Simulation summary

Calculations on Ca1 N4 Si2 Zn1 in I-4 with G0W0+BSE yield a refractive index at 589 nm including excitonic effects of 2.234. With MS0, we obtain for Sc1 Si2 in P2_1/m (lattice parameters set to TiSi2 values) a density of electronic states g(E) within roughly 0.2 eV on either side of the Fermi level of 0.315 states/eV per atom. Calculations on Ba1 Sr1 Te4 Ti1 in P2_1/m with PET-OMat-S (machine-learned potential) yield a highest Γ-point phonon frequency of the simulation cell of 308.0 cm⁻¹. Calculations on Ba3O2Te in P-3m1 with MACE-MPA-0 (machine-learned potential) yield a bulk modulus of 45 GPa.